Task: estimate the LDA result for Cu2LiS4Sb in I-42m (remark: doubtful: it includes the strain energy of another functional's geometry).
Answer: energy of mixing ΔE_mix (reference states: Cu3SbS4 and Li3SbS4, both in space group I-42m) 2.360 meV/atom